1T-titanium disulfide(0001) / r2SCAN+rVV10 / valence band maximum below the vacuum level: 6.09 eV